Calculated properties

Compound	Space group	Case	Method	Result
Ba<sub>4</sub>In<sub>2</sub>O	I4<sub>1</sub>/amd	(001) surface, thickness t = 7.6 Å	r2SCAN	mean nearest-neighbour (NN) spacing 2.970 Å; film thickness measured between the outermost atomic centers 5.425 Å; minimum distance between any two atoms 2.712 Å
GaInO<sub>4</sub>Zn	R3m	magnesium substitutional on indium, 1 of 4 replaced	r2SCAN	unit cell dimension a 3.282 Å; unit-cell edge length c 25.76 Å; ⟨d⟩ from the doped site to its 6 NNs 2.145 Å; per-atom volume change ΔV/V<sub>0</sub> -1.734 %
GaGe<sub>20</sub>Si<sub>12</sub>Sn<sub>15</sub>	P1	-	SCAN	N(E) within ~0.4 eV of E<sub>F</sub> 0.097 states/eV per atom
CuIn<sub>4</sub>Ni	P4/mmm	(101) surface, thickness t = 10.7 Å	HSE06	calculated band gap E<sub>g</sub> 0.00 eV